Simulation summary

| compound | symmetry | theory | remark | configurational energy (I4mm ordering taken as zero) [meV/atom] |
|---|---|---|---|---|
| VWMoPd | P4/nmm | HSE06 | doubtful: it includes the strain energy of another functional's geometry | 48.57 |
| Sr3MnFeO7 | Cmcm | r²SCAN+rVV10 | not the ground state; doubtful: it includes the strain energy of another functional's geometry | 2.819 |
| BaSrMgS2I2 | Cmcm | PBEsol | - | 1.507 |
| GdCoPbSi2 | C2 | HSE06 | doubtful: it includes the strain energy of another functional's geometry | -5.528 |